a free pair of neutral germanium and yttrium atoms (zero of energy at infinitely separated atoms, lowest electronic state obtained) was studied in scalar-relativistic ωB97M-V (remark: not checked against measurements), where its interatomic potential at 1.3 Å equals 43.46 eV, its interatomic potential at 1.4 Å equals 28.51 eV, its interatomic potential at 1.5 Å equals 18.55 eV, its interatomic potential at 1.6 Å equals 11.88 eV, its interatomic potential at 1.8 Å equals 4.255 eV and its interatomic potential at 2 Å equals 0.694 eV.

a free pair of neutral aluminum and chromium atoms (zero of energy at infinitely separated atoms, lowest electronic state obtained) was studied in scalar-relativistic CCSD(T) (remark: not checked against measurements), where its interatomic potential at 0.45 Å equals 892.8 eV, its interatomic potential at 0.5 Å equals 659.1 eV, its interatomic potential at 0.6 Å equals 388.7 eV, its interatomic potential at 0.7 Å equals 248.1 eV, its interatomic potential at 0.8 Å equals 162.5 eV and its interatomic potential at 1 Å equals 64.84 eV.

Within scalar-relativistic Hartree-Fock, a free pair of neutral chromium and barium atoms (zero of energy at infinitely separated atoms, lowest electronic state obtained) (remark: not checked against measurements) is found to have an interatomic potential at 1.3 Å of 53.45 eV, an interatomic potential at 1.4 Å of 37.19 eV, an interatomic potential at 1.5 Å of 26.46 eV, an interatomic potential at 1.6 Å of 19.20 eV, an interatomic potential at 1.8 Å of 10.40 eV and an interatomic potential at 2 Å of 5.909 eV.

Within scalar-relativistic CCSD(T), a free pair of neutral magnesium and bismuth atoms (zero of energy at infinitely separated atoms, lowest electronic state obtained) (remark: not checked against measurements) is found to have an interatomic potential at 0.8 Å of 326.7 eV and an interatomic potential at 0.9 Å of 207.3 eV.

Within scalar-relativistic CCSD(T), a free pair of neutral titanium and gallium atoms (zero of energy at infinitely separated atoms, lowest electronic state obtained) (remark: not checked against measurements) is found to have an interatomic potential at 0.6 Å of 632.4 eV, an interatomic potential at 0.7 Å of 369.5 eV, an interatomic potential at 0.8 Å of 231.0 eV, an interatomic potential at 0.9 Å of 149.2 eV, an interatomic potential at 1 Å of 96.78 eV and an interatomic potential at 1.1 Å of 62.86 eV.

a free pair of neutral magnesium and chlorine atoms (zero of energy at infinitely separated atoms, lowest electronic state obtained) was studied in scalar-relativistic PBE0 (remark: not checked against measurements), where its interatomic potential at 0.125 Å equals 10366.2 eV, its interatomic potential at 0.15 Å equals 7611.7 eV, its interatomic potential at 0.2 Å equals 4439.6 eV, its interatomic potential at 0.25 Å equals 2788.9 eV, its interatomic potential at 0.3 Å equals 1870.6 eV and its interatomic potential at 0.35 Å equals 1330.1 eV.

a free pair of neutral indium and lanthanum atoms (zero of energy at infinitely separated atoms, lowest electronic state obtained) was studied in scalar-relativistic LDA (remark: not checked against measurements), where its interatomic potential at 2.4 Å equals -0.727 eV, its interatomic potential at 2.6 Å equals -1.642 eV and its interatomic potential at 2.8 Å equals -2.070 eV.

Within scalar-relativistic LDA, a free pair of neutral potassium and technetium atoms (zero of energy at infinitely separated atoms, lowest electronic state obtained) (remark: not checked against measurements) is found to have an interatomic potential at 0.25 Å of 8664.4 eV, an interatomic potential at 0.3 Å of 5741.3 eV, an interatomic potential at 0.35 Å of 3969.1 eV, an interatomic potential at 0.4 Å of 2747.3 eV, an interatomic potential at 0.45 Å of 1966.1 eV and an interatomic potential at 0.5 Å of 1448.8 eV.

Within scalar-relativistic r²SCAN, an isolated pair of neutral Kr and Bi atoms (lowest electronic state found, relative to the separate atoms) (remark: not checked against measurements; lacks spin-orbit coupling, which matters here) is found to have an interatomic potential at 1.1 Å of 185.7 eV, an interatomic potential at 1.2 Å of 125.9 eV, an interatomic potential at 1.3 Å of 86.92 eV, an interatomic potential at 1.4 Å of 60.65 eV, an interatomic potential at 1.5 Å of 42.59 eV and an interatomic potential at 1.6 Å of 30.03 eV.

an isolated pair of neutral H and Sc atoms (lowest electronic state found, relative to the separate atoms) was studied in scalar-relativistic MP2 (remark: not checked against measurements), where its interatomic potential at 1.2 Å equals 0.786 eV, its interatomic potential at 1.3 Å equals -0.433 eV and its interatomic potential at 1.4 Å equals -1.240 eV.

Within scalar-relativistic ωB97M-V, an isolated pair of neutral Ru and Sb atoms (lowest electronic state found, relative to the separate atoms) (remark: not checked against measurements) is found to have an interatomic potential at 0.35 Å of 8659.2 eV, an interatomic potential at 0.4 Å of 5959.0 eV, an interatomic potential at 0.45 Å of 4292.6 eV, an interatomic potential at 0.5 Å of 3192.8 eV, an interatomic potential at 0.6 Å of 1827.2 eV and an interatomic potential at 0.7 Å of 1048.1 eV.

Within scalar-relativistic MP2, a free pair of neutral neon and lanthanum atoms (zero of energy at infinitely separated atoms, lowest electronic state obtained) (remark: not checked against measurements) is found to have an interatomic potential at 1.1 Å of 58.67 eV, an interatomic potential at 1.2 Å of 39.97 eV, an interatomic potential at 1.4 Å of 19.56 eV, an interatomic potential at 1.5 Å of 13.55 eV, an interatomic potential at 1.6 Å of 9.346 eV and an interatomic potential at 1.8 Å of 4.448 eV.

Within scalar-relativistic r²SCAN, an isolated pair of neutral Sc and Rb atoms (lowest electronic state found, relative to the separate atoms) (remark: not checked against measurements) is found to have an interatomic potential at 0.25 Å of 8356.7 eV, an interatomic potential at 0.3 Å of 5481.1 eV, an interatomic potential at 0.35 Å of 3816.1 eV, an interatomic potential at 0.4 Å of 2657.3 eV, an interatomic potential at 0.45 Å of 1874.3 eV and an interatomic potential at 0.5 Å of 1365.5 eV.

Within scalar-relativistic PBE0, a free pair of neutral strontium and xenon atoms (zero of energy at infinitely separated atoms, lowest electronic state obtained) (remark: not checked against measurements) is found to have an interatomic potential at 2.4 Å of 3.295 eV, an interatomic potential at 2.6 Å of 1.853 eV, an interatomic potential at 2.8 Å of 1.083 eV, an interatomic potential at 3 Å of 0.663 eV, an interatomic potential at 3.25 Å of 0.378 eV and an interatomic potential at 3.5 Å of 0.221 eV.

Within scalar-relativistic Hartree-Fock, a free pair of neutral carbon and platinum atoms (zero of energy at infinitely separated atoms, lowest electronic state obtained) (remark: not checked against measurements; lacks spin-orbit coupling, which matters here) is found to have an interatomic potential at 0.8 Å of 128.8 eV, an interatomic potential at 0.9 Å of 72.30 eV, an interatomic potential at 1 Å of 40.15 eV, an interatomic potential at 1.1 Å of 21.53 eV, an interatomic potential at 1.2 Å of 10.65 eV and an interatomic potential at 1.3 Å of 4.366 eV.

a free pair of neutral arsenic and silver atoms (zero of energy at infinitely separated atoms, lowest electronic state obtained) was studied in scalar-relativistic CCSD(T) (remark: not checked against measurements), where its interatomic potential at 0.8 Å equals 449.5 eV, its interatomic potential at 0.9 Å equals 282.7 eV, its interatomic potential at 1 Å equals 175.2 eV, its interatomic potential at 1.1 Å equals 108.1 eV, its interatomic potential at 1.2 Å equals 67.08 eV and its interatomic potential at 1.3 Å equals 41.82 eV.

a free pair of neutral beryllium and tantalum atoms (zero of energy at infinitely separated atoms, lowest electronic state obtained) was studied in scalar-relativistic LDA (remark: not checked against measurements), where its interatomic potential at 0.15 Å equals 8658.6 eV, its interatomic potential at 0.2 Å equals 4773.4 eV, its interatomic potential at 0.25 Å equals 2890.9 eV, its interatomic potential at 0.3 Å equals 1881.7 eV, its interatomic potential at 0.35 Å equals 1280.7 eV and its interatomic potential at 0.4 Å equals 894.5 eV.

an isolated pair of neutral Co and Ag atoms (lowest electronic state found, relative to the separate atoms) was studied in scalar-relativistic ωB97M-V (remark: not checked against measurements), where its interatomic potential at 0.7 Å equals 577.4 eV, its interatomic potential at 0.8 Å equals 339.3 eV, its interatomic potential at 0.9 Å equals 209.6 eV, its interatomic potential at 1 Å equals 133.3 eV, its interatomic potential at 1.1 Å equals 85.71 eV and its interatomic potential at 1.2 Å equals 55.29 eV.

Within scalar-relativistic MP2, an isolated pair of neutral F and As atoms (lowest electronic state found, relative to the separate atoms) (remark: not checked against measurements) is found to have an interatomic potential at 1.1 Å of 19.04 eV, an interatomic potential at 1.2 Å of 8.340 eV, an interatomic potential at 1.3 Å of 2.231 eV, an interatomic potential at 1.4 Å of -1.183 eV and an interatomic potential at 1.5 Å of -3.006 eV.

Within scalar-relativistic CCSD(T), a free pair of neutral manganese and zinc atoms (zero of energy at infinitely separated atoms, lowest electronic state obtained) (remark: not checked against measurements) is found to have an interatomic potential at 0.25 Å of 8034.6 eV, an interatomic potential at 0.3 Å of 5203.2 eV, an interatomic potential at 0.35 Å of 3562.1 eV, an interatomic potential at 0.4 Å of 2498.5 eV, an interatomic potential at 0.45 Å of 1716.8 eV and an interatomic potential at 0.5 Å of 1204.4 eV.

a free pair of neutral helium and ruthenium atoms (zero of energy at infinitely separated atoms, lowest electronic state obtained) was studied in scalar-relativistic MP2 (remark: not checked against measurements; less sure, as one determinant describes the pair poorly), where its interatomic potential at 0.2 Å equals 1765.1 eV.

Within scalar-relativistic MP2, a free pair of neutral sulfur and antimony atoms (zero of energy at infinitely separated atoms, lowest electronic state obtained) (remark: not checked against measurements) is found to have an interatomic potential at 0.9 Å of 205.1 eV, an interatomic potential at 1 Å of 134.6 eV, an interatomic potential at 1.1 Å of 90.25 eV, an interatomic potential at 1.2 Å of 60.61 eV, an interatomic potential at 1.3 Å of 39.92 eV and an interatomic potential at 1.4 Å of 25.29 eV.

a free pair of neutral vanadium and germanium atoms (zero of energy at infinitely separated atoms, lowest electronic state obtained) was studied in scalar-relativistic Hartree-Fock (remark: not checked against measurements), where its interatomic potential at 1.2 Å equals 45.11 eV, its interatomic potential at 1.3 Å equals 30.08 eV, its interatomic potential at 1.4 Å equals 19.91 eV, its interatomic potential at 1.5 Å equals 13.28 eV, its interatomic potential at 1.6 Å equals 8.895 eV and its interatomic potential at 1.8 Å equals 3.932 eV.

Within scalar-relativistic ωB97M-V, a free pair of neutral antimony and thallium atoms (zero of energy at infinitely separated atoms, lowest electronic state obtained) (remark: not checked against measurements) is found to have an interatomic potential at 0.4 Å of 8892.6 eV, an interatomic potential at 0.45 Å of 6234.1 eV, an interatomic potential at 0.5 Å of 4527.8 eV, an interatomic potential at 0.6 Å of 2554.1 eV, an interatomic potential at 0.7 Å of 1485.1 eV and an interatomic potential at 0.8 Å of 895.1 eV.